{"compound": "HfS₂ (P-3m1) with 2.08% of the Hf sites occupied by Re (3.1×10²⁰ cm⁻³)", "system": "bulk layered host at its undoped r2SCAN+rVV10 lattice constants, regularly spaced neutral dopants, without spin-orbit effects", "method": "TASK on r2SCAN+rVV10 geometries", "remark": "not checked against measurements", "share of the conduction band edge on Re [%]": 16, "spin splitting of the conduction band edge (minority minus majority) [eV]": -0.138}